Computed values

At the r²SCAN level, a neutral C-site vacancy (site 4 of 4) in C3HfTi5 in C2/m (36-atom cell) shows a mean outward displacement of first-shell atoms from the defect site of 0.016 Å and a maximum host-atom displacement of 0.115 Å.

According to optPBE-vdW, CHfNZr in P3m1 has an average DOS within approximately ±0.4 eV of the Fermi level of 0.256 states/eV per atom.